| compound | space group | system | theory | remark | surface energy γ [J m⁻²] |
|---|---|---|---|---|---|
| RbW₂O₆ (rubidium tungsten oxide) | No. 160 | (011̄5) face | r2SCAN | - | 0.62 |
| (001) InZnAsTe surface | No. 25 | - | r2SCAN | may be polar | 0.59 |